Computed values

With LDA, we obtain for orthorhombic TiVSi4 in F222 a formation energy of -0.57 eV/atom.
Calculations on monoclinic Mg4Cd3O7 in C2/m with SevenNet-l3i5 (machine-learned potential) yield a formation energy of -1.90 eV/atom.
With PBE+D3, we obtain for tetragonal Cs4SnPbCl12 in P4/mmm (remark: doubtful: it includes the strain energy of another functional's geometry) a formation energy of -1.61 eV/atom.
Calculations on orthorhombic ordered In0.5Ga0.5Sb0.25P0.75 in Fmm2 with SCAN (remark: doubtful: it includes the strain energy of another functional's geometry) yield a formation energy of -0.28 eV/atom.
Calculations on orthorhombic FeCoNi2 in Pmmm with PET-OMat-S (machine-learned potential) yield a formation energy of -0.04 eV/atom.
Calculations on chalcopyrite magnesium germanium arsenide with SevenNet-0 (machine-learned potential) yield a formation energy of -0.29 eV/atom.
With PBE, we obtain for rhombohedral Ga5N2P2As in R3m (remark: doubtful: it includes the strain energy of another functional's geometry) a formation energy of -0.14 eV/atom.
With r²SCAN, we obtain for orthorhombic nickel germanide (remark: doubtful: it includes the strain energy of another functional's geometry) a formation energy of -0.25 eV/atom.